Within vdW-DF3-opt2, the (110) surface of Ti5Mo3 (P4/mmm) (11.2 Å film) is found to have a density of states within about 0.2 eV of the Fermi level of 1.413 states/eV per atom. monoclinic MoTe2 (P21/m) was studied in r2SCAN+D3(BJ), where its mean spacing of the layers equals 6.982 Å. monoclinic Cu2RhSe4(0 0 1) surface (P2/m) (t_film = 17.1 Å) was studied in HSEsol (remark: doubtful: it includes the strain energy of another functional's geometry), where its surface energy equals 0.48 J/m². Within EAM (force field), tetragonal Ta5W4Pt(1 1 0) surface (P4/mmm) (t_film = 4.6 Å) is found to have a surface energy of 2.13 J/m². Within vdW-DF2, a neutral copper vacancy in rhombohedral Y2Rh3Cu (R-3m) (24-atom supercell, elemental reference states) (remark: doubtful: it includes the strain energy of another functional's geometry) is found to have a defect formation energy of 0.98 eV. Within r2SCAN, Ba2Ir2S3O (Pm) is found to have a density of 6.848 g/cm³, a mean distance to the nearest neighbour of 2.365 Å, a lattice constant a of 6.113 Å, a lattice constant b of 5.452 Å, a lattice constant c of 6.272 Å and a β of the conventional cell of 116.5 °. A neutral gallium antisite on the antimony site (site 5 of 6) in monoclinic InGa4AlSb6 (Pm) (24-atom supercell, elemental reference states) was studied in AM05 (remark: doubtful: it includes the strain energy of another functional's geometry), where its defect formation energy equals 1.12 eV. Within HSE06, Ba substituting for Sr (site 2 of 2) in Sr8AuAs5 (I-4) (1 in 16) is found to have a computed widest gap near the Fermi level of 1.469 eV and a computed gap between filled and empty levels of 1.469 eV.